Calculations on the reaction of H3O⁺(aq) with the SiCN model cluster Si(NH2)3-N(CH3)SiH3 that hydrolyzes the Si–N bond (1 M etchant, 3 more waters treated explicitly, associative channel) with PBE0-D3(BJ)/SMD//B3LYP-D4 (remark: this method missed its lab check) yield a Gibbs free energy of the third intermediate (adduct) relative to the separated reactants at 25 °C of -79.6 kJ/mol, a Gibbs energy of the fourth transition state relative to the separated reactants (Si-O forms and 2 H transfers, 25 °C) of -13.6 kJ/mol, a free energy ΔG of the fourth reaction intermediate referenced to infinitely separated reactants (adduct, 25 °C) of -86.7 kJ/mol, a ΔG of the fifth intermediate (adduct) vs. separated reactants at 25 °C of -58.5 kJ/mol, a Gibbs energy of the sixth transition state relative to the separated reactants (H transfer, 25 °C) of -57.4 kJ/mol and a free energy of the sixth intermediate, an adduct, with respect to the isolated reactants at 25 °C of -62.5 kJ/mol.
Calculations on the aqueous cleavage of the Si-N bond of SiF2-NH in the ring SiF2NH(SiH2NH)2 (a cluster model of silicon nitride) by HF (3 further explicit waters, etchant at 1 mol/L, associative path) with ωB97M-V/SMD//B3LYP-D4 (remark: this method missed its lab check) yield an electronic energy ΔE of the prereaction complex referenced to the free reactants of -24.2 kJ/mol, a TS1 electronic energy relative to infinitely separated reactants (Si-F bond forming, H transferring) of -10.2 kJ/mol, an E_el(INT1, adduct) − E_el(separated reactants) of -61.9 kJ/mol, a second-step (2 H transfers) transition-state electronic energy relative to the reactants at infinite separation of -29.8 kJ/mol, an electronic energy ΔE of intermediate 2 (adduct) referenced to the free reactants of -82.2 kJ/mol and a ΔE‡_elec (separated reactants → TS3, Si–O bond formation) of -64.9 kJ/mol.